Within r2SCAN, YAu4In [Cmmm] is found to have a formation energy of -0.46 eV/atom.
monoclinic CsGa5S8 [C2/m, monoclinic] was studied in r2SCAN, where its formation energy equals -0.86 eV/atom.
Within r2SCAN, monoclinic As2CaO8Ti [C2/m, monoclinic] is found to have a formation energy of -2.27 eV/atom.
Within r2SCAN, tetragonal O4WZr [I4_1/amd, tetragonal] (remark: doubtful: it includes the strain energy of another functional's geometry) is found to have a formation energy of -2.60 eV/atom.
orthorhombic GeLi2S3 [Imm2, orthorhombic] was studied in PBEsol, where its formation energy equals -0.89 eV/atom.
Within r2SCAN, W6PtCu [P4/mmm] is found to have a formation energy of 0.18 eV/atom.
monoclinic BeCd3S2Te2 [Pm, monoclinic] was studied in r2SCAN, where its formation energy equals -0.64 eV/atom.
Ba8Cu3Au3Zn2 [Fmm2] (Fmm2 order with 25% unlike pairs) was studied in PET-OMat-S (machine-learned potential), where its formation energy equals -0.33 eV/atom.
orthorhombic SnTe5Zn4 [Imm2, orthorhombic] was studied in PET-OMat-S (machine-learned potential), where its formation energy equals -0.37 eV/atom.
tetragonal Cu2Fe4Ti5Zr [I4/mmm, tetragonal] was studied in r2SCAN, where its formation energy equals -0.11 eV/atom.
tetragonal Al2GeS [I-42d, tetragonal] was studied in r2SCAN, where its formation energy equals -0.51 eV/atom.
Within revTPSS, cubic GaPdRhTi [F-43m, cubic] (remark: doubtful: it includes the strain energy of another functional's geometry) is found to have a formation energy of -0.75 eV/atom.
orthorhombic InPd4Sn [Cmmm, orthorhombic] was studied in RPA@r2SCAN, where its formation energy equals -0.54 eV/atom.
orthorhombic IrMo [Pnma, orthorhombic] was studied in r2SCAN, where its formation energy equals -0.31 eV/atom.
trigonal Al4As3Ga2N3 [P3m1, trigonal] was studied in HSE06 (remark: doubtful: it includes the strain energy of another functional's geometry), where its formation energy equals -0.43 eV/atom.
rhombohedral Rb3SeTaTe3 [R3m, rhombohedral] was studied in HSE06, where its formation energy equals -1.00 eV/atom.
orthorhombic NiSn2 [Fmmm, orthorhombic] was studied in PBEsol, where its formation energy equals -0.21 eV/atom.
Within PBEsol, CrRh2In [I4/mmm] is found to have a formation energy of -0.15 eV/atom.
Within N12, monoclinic Al3Ca2GaSe8 [Pm, monoclinic] is found to have a formation energy of -1.05 eV/atom.
monoclinic PdSe4Sn [C2/m, monoclinic] (initial structure: P-1) was studied in r2SCAN (remark: doubtful: it includes the strain energy of another functional's geometry), where its formation energy equals -0.37 eV/atom.
Within HSE06, CaLaPd2As2 [P-3m1] (remark: doubtful: it includes the strain energy of another functional's geometry) is found to have a formation energy of -1.32 eV/atom.
Within HSE06, tetragonal HgSeTe4Zn4 [I4mm, tetragonal] is found to have a formation energy of -0.30 eV/atom.
Within TM, monoclinic CdSe4V2 [C2/m, monoclinic] (remark: doubtful: it includes the strain energy of another functional's geometry) is found to have a formation energy of -0.66 eV/atom.
PdCuSb4 [P4/mmm] was studied in HSE06 (remark: doubtful: it includes the strain energy of another functional's geometry), where its formation energy equals -0.10 eV/atom.
triclinic C6H12Cl2HgN4Te3 [P-1, triclinic] was studied in LDA (remark: doubtful: it includes the strain energy of another functional's geometry), where its formation energy equals -0.18 eV/atom.
Within TM, hexagonal GeIrTi [P-6m2, hexagonal] is found to have a formation energy of -0.78 eV/atom.
Within RPA@r2SCAN, BSiPN4 [R3] is found to have a formation energy of -0.83 eV/atom.
NbPtS3Se [P3m1] was studied in LDA (remark: doubtful: it includes the strain energy of another functional's geometry), where its formation energy equals -0.76 eV/atom.
Within PET-OMAD-S (machine-learned potential), Ca2LaCuSe4 [Cmmm] is found to have a formation energy of -1.51 eV/atom.
Ge3Ga2Te6 [R-3m] was studied in r2SCAN+rVV10, where its formation energy equals -0.11 eV/atom.
Within PBEsol, triclinic AgCuSe4SnZn [P1, triclinic] is found to have a formation energy of -0.34 eV/atom.
triclinic Ag2GeHgSe2Te2 [P1, triclinic] was studied in HSE06 (remark: doubtful: it includes the strain energy of another functional's geometry), where its formation energy equals -0.19 eV/atom.